Within RPBE, the Σ9 (114)[1-10] symmetric tilt grain boundary in bcc Mo (loaded normal to the GB at 0 K, lateral dimensions fixed, 36-site bicrystal, minimum width 4.5 Å, GB spacing 14 Å, 520 eV cutoff, strain relative to the clean bicrystal length, tension positive) is found to have a normal stress at 0% elongation of -0.3 GPa, a normal stress at 3% elongation of 8.7 GPa, a normal stress at 6% elongation of 16.1 GPa, a normal stress at 9% elongation of 21.6 GPa, a normal stress at 12% elongation of 24.8 GPa and a normal stress at 12.75% elongation of 24.6 GPa.

Within DFT (r2SCAN), the Σ3 (111)[1-10] symmetric tilt grain boundary in bcc W (pulled along its normal at 0 K with the lateral lattice held, 30-site bicrystal 4.5 Å across at its narrowest with boundaries 14 Å apart, 450 eV cutoff, strain counted from the clean bicrystal's length, tension positive) is found to have a normal stress at 18% elongation of 42.6 GPa, a normal stress at 21% elongation of 45.3 GPa, a normal stress at 22.5% elongation of 46.2 GPa and a normal stress at 23.25% elongation of 46.6 GPa.